Relaxed structures from a DFT study of interstitial C near the interface of nitrided SiO2 on the polar faces of 4H-SiC

They can include metastable forms and reference structures, such as a clean host or a free molecule. Learned potentials proposed many of the starting structures, and made any amorphous part.

A periodic cell (C84H3N13O62Si122, charge +2), relaxed in r2SCAN:
284
Lattice="11.0972 0 0 -0.4268 11.089 0 -0.4669 -0.38 26.8402" pbc="T T T"
N 7.726 3.95 0.436
C 7.967 0.665 0.524
C 2.019 2.05 0.698
C 6.316 6.533 0.743
C 3.263 7.3 0.69
C 0.23 8.001 0.668
C 10.222 2.926 0.768
C 6.676 3.478 0.777
N 4.889 1.28 0.913
C 1.174 5.087 0.869
N 8.364 8.78 0.878
N 5.38 9.56 0.865
N 2.406 10.238 0.937
N 10.518 10.981 0.885
N 4.039 4.304 0.98
N 9.36 5.955 1.02
Si 7.091 9.973 1.249
Si 9.722 1.14 1.308
Si 6.534 1.627 1.346
Si 4.999 7.867 1.278
Si 1.975 8.562 1.328
Si 10.039 9.3 1.285
Si 1.548 0.325 1.351
Si 3.695 2.563 1.37
Si 0.813 3.333 1.421
Si 9.142 4.285 1.424
Si 2.852 5.561 1.443
Si 8.05 7.093 1.41
Si 4.064 10.693 1.364
Si 5.568 4.926 1.48
Si -0.092 6.351 1.49
C 1.562 0.38 3.239
C 9.675 1.138 3.198
C 6.692 1.865 3.195
C 8.836 4.104 3.236
C 4.983 7.769 3.195
C 1.981 8.5 3.229
C 10.114 9.245 3.198
C 7.116 10.025 3.174
C 4.121 10.719 3.248
C 3.697 2.585 3.253
C 0.747 3.339 3.285
C 5.841 4.812 3.284
C 2.862 5.574 3.305
C -0.109 6.311 3.333
C 7.973 7.063 3.272
Si 8.408 2.358 3.847
Si 8.828 10.488 3.841
Si 6.256 0.116 3.876
Si 3.267 0.86 3.895
Si 0.293 1.609 3.883
Si 5.396 3.076 3.894
Si 2.444 3.833 3.924
Si 10.567 4.578 3.928
Si 7.557 5.34 3.893
Si 4.553 6.08 3.919
Si 1.586 6.805 3.939
Si 9.685 7.55 3.913
Si 6.687 8.295 3.864
Si 3.693 8.999 3.876
Si 0.709 9.742 3.875
C 8.4 2.359 5.743
C 8.828 10.483 5.741
C 6.267 0.142 5.765
C 3.279 0.873 5.781
C 0.291 1.61 5.767
C 5.423 3.091 5.771
C 2.441 3.835 5.796
C 10.541 4.572 5.793
C 7.55 5.321 5.772
C 4.576 6.06 5.79
C 1.584 6.795 5.812
C 9.68 7.541 5.79
C 6.687 8.283 5.763
C 3.703 9.001 5.774
C 0.718 9.737 5.768
Si 1.57 0.371 6.4
Si 9.68 1.114 6.381
Si 6.702 1.863 6.406
Si 3.718 2.598 6.413
Si 0.728 3.334 6.409
Si 8.824 4.085 6.396
Si 5.849 4.82 6.417
Si 2.868 5.562 6.426
Si -0.136 6.309 6.417
Si 7.971 7.049 6.413
Si 4.99 7.787 6.422
Si 1.999 8.518 6.433
Si 10.109 9.262 6.412
Si 7.124 9.999 6.401
Si 4.13 10.73 6.413
C 1.576 0.367 8.275
C 9.68 1.109 8.258
C 6.701 1.864 8.291
C 3.728 2.604 8.285
C 0.729 3.339 8.282
C 8.82 4.089 8.265
C 5.844 4.82 8.299
C 2.874 5.563 8.295
C -0.14 6.31 8.285
C 7.973 7.043 8.3
C 4.986 7.777 8.305
C 1.999 8.515 8.322
C 10.111 9.263 8.299
C 7.119 9.997 8.289
C 4.134 10.728 8.303
Si -0.125 -0.103 8.933
Si 7.981 0.63 8.93
Si 4.994 1.366 8.938
Si 2.028 2.08 8.89
Si 10.087 2.839 8.864
Si 7.127 3.592 8.934
Si 1.158 5.096 8.894
Si 9.261 5.804 8.932
Si 6.267 6.545 8.945
Si 8.406 8.772 8.937
Si 5.415 9.496 8.946
Si 4.141 4.326 8.951
Si 3.282 7.281 8.962
Si 0.284 8.024 8.956
Si 2.424 10.239 8.958
C 2.04 2.07 10.748
C 10.079 2.838 10.71
C -0.116 -0.094 10.835
C 7.982 0.635 10.824
C 4.988 1.368 10.829
C 7.133 3.598 10.824
C 1.16 5.109 10.75
C 9.265 5.802 10.83
C 6.269 6.545 10.835
C 8.407 8.78 10.827
C 5.408 9.485 10.842
C 4.143 4.329 10.854
C 3.274 7.272 10.862
C 0.272 8.019 10.858
C 2.417 10.233 10.864
Si 0.723 3.339 11.158
Si 9.701 1.147 11.442
Si 6.694 1.876 11.447
Si 8.859 4.067 11.444
Si 7.983 7.05 11.443
Si 1.581 0.398 11.511
Si 3.698 2.603 11.47
Si 5.859 4.824 11.486
Si 2.839 5.543 11.499
Si -0.128 6.279 11.497
Si 4.979 7.754 11.501
Si 1.976 8.499 11.495
Si 10.11 9.284 11.482
Si 7.112 10.002 11.46
Si 4.133 10.73 11.469
C 0.732 3.325 12.881
C 9.721 1.171 13.336
C 6.681 1.884 13.311
C 7.995 7.059 13.303
C 7.106 10.009 13.342
C 3.686 2.611 13.373
C 8.899 4.049 13.358
C 5.902 4.832 13.394
C 2.823 5.503 13.432
C -0.13 6.251 13.445
C 4.966 7.723 13.417
C 1.964 8.486 13.373
C 10.108 9.313 13.387
C 4.134 10.713 13.354
C 1.588 0.415 13.495
Si 0.353 1.839 13.91
Si 8.401 2.36 13.937
Si 2.208 3.737 13.902
Si -0.378 4.384 13.915
Si 7.659 5.333 13.934
Si 3.679 8.986 13.939
Si 6.251 0.162 13.958
Si 3.329 0.89 14.019
Si 5.419 3.129 14.002
Si 9.671 7.586 13.968
Si 6.695 8.265 13.982
Si 8.799 10.555 13.955
Si 4.549 5.964 14.068
Si 1.564 6.735 14.096
Si 0.713 9.744 14.084
C 0.73 3.299 15.204
O 7.955 5.452 15.544
H 6.707 8.26 15.462
O 3.637 0.971 15.64
O 8.387 2.191 15.572
O 3.484 8.95 15.559
O 8.551 10.739 15.586
N 6.299 0.411 15.696
O 4.556 5.681 15.704
N 9.5 7.776 15.676
N 5.375 3.104 15.756
N 0.732 9.428 15.825
N 1.638 6.8 15.867
Si 7.921 0.753 16.208
Si 5.056 1.466 16.307
H 0.714 3.273 16.292
Si 2.134 8.443 16.308
Si 8.994 6.315 16.442
Si 5.017 4.497 16.745
O 10.371 5.442 16.69
Si -0.626 8.776 16.71
Si 0.618 6.255 17.186
O 6.139 5.161 17.717
O 0.032 7.683 17.729
O 7.912 0.865 17.785
O 3.917 3.934 17.837
O 8.245 6.754 17.772
O 2.592 8.426 17.832
O 9.75 9.69 17.832
O 4.913 1.521 17.922
Si 6.891 6.333 18.537
O 1.169 5.65 18.608
O 5.975 7.662 18.69
O 0.312 0.634 18.82
Si 4.006 2.597 18.766
O 2.531 1.99 18.995
Si 10.024 10.47 19.218
Si 7.633 0.38 19.292
O 6.053 10.322 19.347
Si 2.482 8.845 19.374
O 2.101 10.415 19.403
Si 1.741 0.732 19.582
Si 5.55 8.816 19.744
O 9.03 -0.214 19.803
O 7.448 5.79 19.948
Si 0.696 6.363 20.03
O 3.962 8.755 20
O 10.156 6.204 20.126
O 1.447 7.821 20.106
O 7.41 1.728 20.154
O 4.65 2.83 20.223
O -0.368 9.789 20.552
Si 8.821 5.506 20.758
O 8.949 3.879 20.888
O 1.418 0.85 21.183
O 6.228 8.406 21.15
Si 7.937 2.695 21.352
O 1.204 5.628 21.396
Si 5.15 2.619 21.737
Si 0.219 10.646 21.82
O 6.572 3.372 21.934
O 5.435 1.068 22.145
O 7.592 10.4 22.131
O 8.593 6.13 22.228
O 8.663 1.807 22.509
Si 6.605 9.184 22.493
O 10.535 -0.001 22.779
O 4.013 3.126 22.76
O 1.272 9.879 22.795
Si 8.98 0.286 22.97
Si 1.306 5.761 22.993
O 5.317 9.799 23.251
O 2.358 6.906 23.444
Si 5.278 0.226 23.512
Si 7.745 6.611 23.488
O 7.337 8.159 23.465
O 1.851 4.364 23.576
O 6.415 5.698 23.679
O -0.081 6.103 23.748
O 3.723 0.211 23.873
Si 3.212 3.656 24.04
Si 2.042 10.337 24.146
O 8.62 -0.06 24.543
O 4.591 7.315 24.714
O 6.138 0.862 24.772
O 4.226 4.664 24.814
Si 5.303 5.865 24.818
O 8.642 6.54 24.82
Si 2.989 7.516 24.785
O 2.57 9.047 24.947
O 1.521 0.114 25.13
O 2.698 2.522 25.084
Si 10.13 6.051 25.093
O -0.005 2.168 25.156
O 8.323 2.292 25.341
Si 7.611 0.804 25.463
O 9.954 4.463 25.474
Si 1.457 1.642 25.648
Si 9.781 2.888 25.771
O 2.524 6.689 26.123
O -0.269 7.146 26.121
O 6.131 5.868 26.219
H 0.771 4.727 26.621

A periodic cell (C84H3N13O62Si122), relaxed in r2SCAN:
284
Lattice="11.0972 0 0 -0.4268 11.089 0 -0.4669 -0.38 26.8402" pbc="T T T"
C 7.991 0.624 0.526
C 2.024 2.046 0.703
C 6.282 6.554 0.738
C 3.259 7.305 0.708
C 0.241 8.003 0.685
C 10.241 2.913 0.793
C 6.597 3.425 0.794
N 7.616 4.171 0.755
N 4.882 1.268 0.909
C 1.167 5.093 0.888
N 8.372 8.757 0.883
N 5.381 9.56 0.87
N 2.411 10.237 0.944
N 10.528 10.969 0.892
N 3.979 4.319 0.981
N 9.399 5.954 1.026
Si 7.103 9.961 1.246
Si 9.729 1.133 1.312
Si 6.557 1.662 1.29
Si 4.998 7.865 1.289
Si 1.979 8.564 1.334
Si 10.037 9.287 1.291
Si 1.555 0.322 1.356
Si 3.708 2.577 1.355
Si 0.818 3.331 1.427
Si 9.121 4.266 1.436
Si 5.611 4.837 1.39
Si 8.045 7.046 1.394
Si 4.074 10.705 1.372
Si 2.848 5.557 1.458
Si -0.087 6.349 1.506
C 1.569 0.378 3.246
C 9.683 1.129 3.206
C 6.7 1.846 3.192
C 3.706 2.583 3.25
C 4.984 7.77 3.206
C 1.988 8.5 3.238
C 10.119 9.237 3.208
C 7.123 10.015 3.178
C 0.76 3.337 3.297
C 8.869 4.099 3.274
C 5.833 4.822 3.262
C 2.863 5.58 3.322
C 7.976 7.048 3.269
C 4.128 10.715 3.258
C -0.098 6.309 3.352
Si 8.409 2.354 3.84
Si 8.831 10.482 3.839
Si 6.269 0.126 3.867
Si 3.281 0.862 3.889
Si 0.3 1.608 3.882
Si 5.418 3.084 3.864
Si 2.459 3.833 3.92
Si 10.575 4.574 3.938
Si 7.549 5.322 3.871
Si 4.575 6.062 3.907
Si 1.595 6.803 3.948
Si 9.684 7.538 3.909
Si 6.693 8.285 3.855
Si 3.703 8.998 3.878
Si 0.715 9.739 3.875
C 8.406 2.352 5.748
C 8.832 10.478 5.746
C 6.273 0.135 5.769
C 3.286 0.87 5.784
C 0.297 1.607 5.774
C 5.431 3.088 5.763
C 2.45 3.833 5.801
C 10.553 4.57 5.808
C 7.553 5.316 5.769
C 4.58 6.058 5.792
C 1.589 6.796 5.825
C 9.683 7.536 5.795
C 6.692 8.278 5.765
C 3.707 8.999 5.782
C 0.723 9.735 5.774
Si 1.577 0.369 6.396
Si 9.683 1.111 6.378
Si 6.706 1.859 6.396
Si 3.73 2.597 6.404
Si 0.738 3.333 6.409
Si 8.828 4.081 6.387
Si 5.854 4.816 6.405
Si 2.878 5.561 6.422
Si -0.13 6.307 6.417
Si 7.973 7.041 6.405
Si 4.994 7.779 6.416
Si 2.006 8.516 6.433
Si 10.113 9.257 6.408
Si 7.126 9.994 6.397
Si 4.138 10.727 6.408
C 1.582 0.365 8.277
C 9.686 1.105 8.261
C 6.706 1.86 8.291
C 3.735 2.601 8.284
C 0.736 3.335 8.288
C 8.825 4.086 8.265
C 5.848 4.816 8.299
C 2.879 5.56 8.298
C -0.135 6.308 8.292
C 7.978 7.039 8.302
C 4.991 7.774 8.308
C 2.004 8.513 8.328
C 10.116 9.259 8.303
C 7.125 9.992 8.293
C 4.139 10.726 8.306
Si -0.12 -0.105 8.928
Si 7.985 0.627 8.924
Si 4.999 1.365 8.932
Si 2.035 2.078 8.885
Si 10.091 2.837 8.86
Si 7.131 3.589 8.926
Si 4.146 4.324 8.944
Si 1.163 5.094 8.892
Si 9.265 5.801 8.927
Si 6.271 6.542 8.938
Si 8.409 8.768 8.933
Si 5.419 9.493 8.942
Si 3.287 7.278 8.958
Si 0.289 8.022 8.953
Si 2.429 10.237 8.955
C 2.045 2.067 10.747
C 10.085 2.835 10.711
C -0.111 -0.098 10.836
C 7.988 0.631 10.825
C 4.993 1.364 10.83
C 7.138 3.595 10.824
C 1.165 5.105 10.753
C 9.27 5.798 10.831
C 6.274 6.542 10.836
C 8.413 8.776 10.829
C 5.413 9.482 10.844
C 4.148 4.326 10.855
C 3.279 7.269 10.865
C 0.278 8.017 10.862
C 2.423 10.229 10.867
Si 0.731 3.332 11.153
Si 9.708 1.143 11.434
Si 6.7 1.871 11.439
Si 8.864 4.062 11.436
Si 7.989 7.045 11.437
Si 1.589 0.394 11.502
Si 3.705 2.598 11.462
Si 5.866 4.819 11.477
Si 2.845 5.538 11.492
Si -0.122 6.274 11.489
Si 4.986 7.75 11.493
Si 1.984 8.495 11.491
Si 10.117 9.28 11.476
Si 7.119 9.997 11.453
Si 4.14 10.725 11.463
C 0.734 3.325 12.878
C 9.725 1.169 13.335
C 6.685 1.882 13.31
C 7.998 7.056 13.303
C 7.111 10.008 13.341
C 3.689 2.608 13.373
C 8.901 4.048 13.358
C 5.905 4.83 13.394
C 2.826 5.501 13.432
C -0.128 6.251 13.446
C 4.969 7.721 13.417
C 1.968 8.484 13.376
C 10.112 9.311 13.388
C 4.137 10.711 13.355
C 1.592 0.415 13.496
Si 6.256 0.158 13.948
Si 0.358 1.836 13.903
Si 8.406 2.357 13.928
Si 2.213 3.733 13.894
Si -0.374 4.38 13.905
Si 7.663 5.329 13.927
Si 3.685 8.982 13.934
Si 8.805 10.552 13.947
Si 3.335 0.886 14.011
Si 5.424 3.126 13.991
Si 9.677 7.581 13.96
Si 6.7 8.262 13.974
Si 4.554 5.962 14.058
Si 1.568 6.73 14.088
Si 0.718 9.742 14.075
C 0.735 3.297 15.2
O 7.954 5.451 15.543
H 6.713 8.257 15.455
O 3.64 0.968 15.637
O 8.39 2.19 15.569
O 3.49 8.942 15.559
O 8.556 10.737 15.584
N 6.303 0.407 15.693
O 4.558 5.681 15.701
N 9.506 7.774 15.674
N 5.379 3.103 15.754
N 0.739 9.427 15.825
N 1.635 6.794 15.869
Si 7.925 0.752 16.198
Si 5.061 1.464 16.297
H 0.719 3.273 16.289
Si 2.137 8.436 16.3
Si 8.99 6.318 16.437
Si 5.018 4.495 16.736
O 10.362 5.443 16.706
Si -0.62 8.775 16.704
Si 0.615 6.256 17.187
O 6.132 5.166 17.718
O 0.033 7.685 17.731
O 7.917 0.866 17.777
O 3.922 3.931 17.835
O 8.232 6.766 17.763
O 2.596 8.415 17.828
O 9.756 9.689 17.829
O 4.916 1.517 17.915
Si 6.882 6.343 18.531
O 1.16 5.654 18.615
O 5.962 7.67 18.69
O 0.294 0.645 18.818
Si 4.005 2.589 18.756
O 2.524 1.986 18.966
Si 10.018 10.47 19.215
Si 7.627 0.384 19.283
O 6.039 10.334 19.335
Si 2.474 8.846 19.365
O 2.084 10.416 19.376
Si 1.732 0.735 19.566
Si 5.543 8.829 19.745
O 9.016 -0.231 19.793
O 7.437 5.807 19.945
Si 0.681 6.371 20.034
O 3.954 8.769 19.999
O 7.414 1.735 20.142
O 10.138 6.219 20.115
O 1.44 7.827 20.102
O 4.632 2.807 20.221
O -0.369 9.802 20.551
Si 8.808 5.52 20.76
O 8.933 3.891 20.874
O 6.231 8.427 21.145
O 1.422 0.86 21.166
Si 7.923 2.707 21.347
O 1.169 5.64 21.402
Si 5.134 2.618 21.743
Si 0.216 10.666 21.821
O 6.553 3.387 21.908
O 7.594 10.417 22.134
O 5.445 1.076 22.157
O 8.585 6.139 22.228
O 8.648 1.826 22.504
Si 6.61 9.196 22.498
O 10.527 0.035 22.759
O 3.991 3.126 22.751
O 1.268 9.901 22.79
Si 8.97 0.311 22.984
Si 1.269 5.769 23.008
O 5.316 9.805 23.242
O 2.289 6.937 23.447
Si 5.285 0.231 23.53
Si 7.742 6.613 23.502
O 7.349 8.166 23.455
O 1.845 4.374 23.56
O 6.409 5.707 23.664
O -0.121 6.082 23.757
O 3.724 0.219 23.862
Si 3.199 3.663 24.043
Si 2.038 10.354 24.151
O 8.622 -0.036 24.546
O 4.559 7.321 24.6
O 6.147 0.851 24.78
O 4.222 4.673 24.79
Si 5.288 5.887 24.802
O 8.634 6.543 24.83
Si 2.97 7.525 24.78
O 2.564 9.061 24.939
O 1.508 0.129 25.116
O 2.674 2.524 25.067
Si 10.115 6.039 25.13
O -0.026 2.168 25.164
O 8.301 2.303 25.381
Si 7.615 0.808 25.506
O 9.943 4.452 25.479
Si 1.437 1.651 25.667
Si 9.764 2.883 25.818
O 2.554 6.699 26.123
O -0.263 7.145 26.127
O 6.097 5.964 26.19
H 0.772 4.735 26.64

A periodic cell (C84H3N13O62Si122), relaxed in r2SCAN:
284
Lattice="11.0972 0 0 -0.4268 11.089 0 -0.4669 -0.38 26.8402" pbc="T T T"
C 7.598 4.065 0.143
C 7.948 0.705 0.512
C 6.222 6.496 0.556
C 2.009 2.034 0.696
C 10.236 2.913 0.731
N 6.504 3.437 0.69
C 3.23 7.289 0.705
C 0.226 7.998 0.683
N 8.327 8.789 0.829
N 4.886 1.29 0.916
C 1.149 5.083 0.869
N 5.362 9.552 0.858
N 2.398 10.233 0.935
N 10.502 10.97 0.864
N 3.973 4.289 0.986
N 9.341 5.949 0.966
Si 4.988 7.828 1.236
Si 7.06 9.998 1.225
Si 1.533 0.313 1.339
Si 9.709 1.144 1.277
Si 6.529 1.792 1.308
Si 9.062 4.243 1.314
Si 5.586 4.815 1.336
Si 7.977 7.061 1.262
Si 1.962 8.559 1.343
Si 10.007 9.289 1.26
Si 3.679 2.558 1.359
Si 0.797 3.324 1.406
Si 2.83 5.543 1.45
Si 4.068 10.707 1.361
Si -0.134 6.335 1.473
C 1.535 0.372 3.23
C 9.651 1.136 3.175
C 6.66 1.85 3.189
C 3.668 2.578 3.247
C 8.798 4.089 3.175
C 5.795 4.82 3.206
C 7.919 7.049 3.175
C 4.946 7.769 3.169
C 1.953 8.499 3.236
C 10.08 9.238 3.176
C 7.09 10.025 3.154
C 4.097 10.714 3.245
C 0.721 3.332 3.272
C 2.825 5.573 3.308
C -0.146 6.302 3.316
Si 8.368 2.355 3.811
Si 7.507 5.326 3.815
Si 6.654 8.286 3.812
Si 8.797 10.486 3.812
Si 6.234 0.129 3.853
Si 3.245 0.855 3.88
Si 0.265 1.604 3.861
Si 5.38 3.085 3.852
Si 2.418 3.829 3.907
Si 10.519 4.566 3.883
Si 4.539 6.065 3.876
Si 1.551 6.798 3.925
Si 9.631 7.535 3.855
Si 3.672 8.995 3.859
Si 0.677 9.735 3.858
C 8.374 2.356 5.721
C 5.396 3.093 5.747
C 7.518 5.317 5.723
C 6.659 8.278 5.73
C 8.799 10.481 5.721
C 6.24 0.136 5.753
C 3.252 0.867 5.772
C 0.264 1.606 5.753
C 2.412 3.832 5.785
C 10.508 4.566 5.763
C 4.548 6.058 5.765
C 1.55 6.792 5.802
C 9.64 7.535 5.751
C 3.676 8.997 5.764
C 0.686 9.733 5.756
Si 1.543 0.367 6.38
Si 9.65 1.113 6.356
Si 6.673 1.861 6.376
Si 3.694 2.597 6.389
Si 0.698 3.333 6.384
Si 8.791 4.083 6.359
Si 5.821 4.82 6.382
Si 2.843 5.561 6.401
Si -0.172 6.304 6.383
Si 7.937 7.041 6.374
Si 4.963 7.779 6.394
Si 1.971 8.514 6.413
Si 10.075 9.255 6.382
Si 7.093 9.994 6.374
Si 4.106 10.725 6.394
C 9.654 1.106 8.241
C 8.792 4.088 8.241
C 1.551 0.365 8.261
C 6.675 1.862 8.273
C 3.704 2.602 8.269
C 0.702 3.338 8.266
C 5.819 4.819 8.278
C 2.849 5.561 8.279
C -0.169 6.307 8.263
C 7.946 7.038 8.276
C 4.962 7.774 8.289
C 1.973 8.513 8.31
C 10.084 9.257 8.28
C 7.094 9.991 8.273
C 4.108 10.726 8.292
Si 10.059 2.839 8.84
Si -0.151 -0.106 8.91
Si 7.953 0.628 8.907
Si 4.968 1.365 8.919
Si 2.003 2.079 8.868
Si 7.1 3.591 8.909
Si 4.117 4.326 8.929
Si 1.132 5.096 8.872
Si 9.233 5.802 8.906
Si 6.242 6.543 8.922
Si 3.258 7.279 8.942
Si 0.258 8.021 8.933
Si 8.378 8.768 8.914
Si 5.389 9.493 8.927
Si 2.398 10.236 8.941
C 2.018 2.07 10.732
C 10.058 2.837 10.693
C 1.139 5.108 10.736
C -0.138 -0.097 10.82
C 7.959 0.633 10.809
C 4.966 1.366 10.818
C 7.11 3.596 10.809
C 4.122 4.328 10.843
C 9.244 5.8 10.814
C 6.248 6.543 10.822
C 0.251 8.018 10.845
C 8.385 8.777 10.813
C 5.386 9.484 10.831
C 3.253 7.27 10.851
C 2.396 10.23 10.855
Si 0.705 3.335 11.138
Si 9.681 1.144 11.418
Si 6.673 1.873 11.429
Si 8.838 4.063 11.42
Si 7.964 7.047 11.424
Si 7.092 10 11.441
Si 1.563 0.396 11.49
Si 3.679 2.599 11.453
Si 5.841 4.821 11.469
Si 2.82 5.541 11.484
Si -0.147 6.276 11.477
Si 4.96 7.75 11.483
Si 1.958 8.495 11.48
Si 10.09 9.28 11.462
Si 4.114 10.727 11.454
C 0.712 3.328 12.863
C 9.701 1.171 13.319
C 6.66 1.885 13.302
C 8.879 4.049 13.341
C 7.978 7.059 13.293
C 7.086 10.011 13.331
C 4.114 10.715 13.35
C 3.667 2.611 13.367
C 5.886 4.833 13.389
C 2.806 5.503 13.432
C -0.148 6.253 13.439
C 4.947 7.723 13.408
C 1.945 8.484 13.368
C 10.089 9.313 13.375
C 1.571 0.418 13.487
Si 6.232 0.163 13.947
Si 0.334 1.838 13.888
Si 8.384 2.358 13.916
Si 2.189 3.734 13.885
Si -0.397 4.381 13.891
Si 7.648 5.332 13.92
Si 3.662 8.985 13.926
Si 8.781 10.555 13.935
Si 3.314 0.89 14.014
Si 5.401 3.13 13.991
Si 9.657 7.585 13.953
Si 6.678 8.265 13.963
Si 4.537 5.964 14.062
Si 1.547 6.733 14.095
Si 0.696 9.745 14.065
C 0.707 3.295 15.185
H 6.694 8.258 15.445
O 7.966 5.449 15.533
O 3.625 0.978 15.643
O 8.372 2.192 15.557
O 3.472 8.949 15.552
O 8.534 10.739 15.572
N 6.281 0.417 15.695
O 4.562 5.69 15.709
N 9.5 7.774 15.669
N 5.358 3.112 15.757
N 0.72 9.434 15.814
N 1.626 6.804 15.882
Si 7.908 0.756 16.193
Si 5.043 1.477 16.314
H 0.689 3.27 16.274
Si 2.119 8.453 16.3
Si 9.007 6.308 16.43
Si 5.027 4.506 16.749
O 10.381 5.442 16.71
Si -0.633 8.78 16.701
Si 0.613 6.27 17.218
O 6.166 5.156 17.722
O 0.015 7.698 17.74
O 7.913 0.865 17.772
O 8.276 6.741 17.773
O 2.563 8.469 17.831
O 9.758 9.713 17.823
O 4.918 1.548 17.939
O 3.942 3.957 17.871
Si 6.932 6.318 18.548
O 1.145 5.675 18.658
O 6.019 7.651 18.689
O 0.378 0.626 18.814
Si 4.041 2.63 18.817
O 2.57 2.012 19.063
Si 10.064 10.481 19.211
Si 7.664 0.392 19.288
O 6.103 10.313 19.35
Si 2.506 8.859 19.383
O 2.163 10.436 19.462
Si 1.78 0.741 19.624
Si 5.59 8.806 19.739
O 9.081 -0.163 19.791
O 7.502 5.789 19.959
O 4 8.739 19.966
O 7.435 1.746 20.142
Si 0.737 6.374 20.112
O 1.475 7.842 20.127
O 4.666 2.893 20.285
O 10.198 6.228 20.293
O -0.342 9.787 20.545
Si 8.833 5.498 20.843
O 9.011 3.87 20.887
O 6.248 8.385 21.147
O 1.412 0.846 21.214
Si 7.992 2.689 21.351
O 1.339 5.66 21.451
Si 5.21 2.687 21.8
Si 0.237 10.619 21.841
O 6.655 3.408 21.937
O 5.474 1.116 22.14
O 7.604 10.397 22.081
O 8.473 6.019 22.326
O 8.715 1.776 22.484
Si 6.628 9.181 22.483
O 10.542 -0.063 22.795
O 1.299 9.85 22.802
O 4.191 3.238 22.914
Si 8.987 0.251 22.967
Si 1.483 5.804 23.058
O 5.332 9.811 23.211
O 7.385 8.182 23.45
Si 5.306 0.244 23.492
O 2.575 6.929 23.479
Si 7.745 6.63 23.622
O 2.028 4.426 23.679
O 3.74 0.227 23.797
O 0.068 6.15 23.768
O 6.445 5.825 24.098
Si 2.1 10.323 24.143
Si 3.374 3.721 24.22
O 8.588 -0.124 24.515
O 6.162 0.866 24.747
O 8.784 6.659 24.838
Si 3.129 7.514 24.881
O 2.704 9.063 24.933
O 1.582 0.109 25.118
O 0.068 2.178 25.121
O 2.779 2.508 25.126
O 4.331 4.675 25.115
Si 10.234 6.063 25.093
O 4.705 7.291 25.105
O 8.416 2.225 25.284
O 10.007 4.459 25.393
Si 5.467 5.829 25.407
Si 7.629 0.786 25.463
Si 1.512 1.638 25.655
Si 9.84 2.879 25.74
O 7.013 4.388 25.985
O 2.45 6.711 26.136
O -0.202 7.149 26.139
H 0.771 4.72 26.622
